Calculated properties

SevenNet-l3i5 (machine-learned potential) gives Sn₃ZnBa (space group I4mm) an E_form of -0.40 eV atom⁻¹.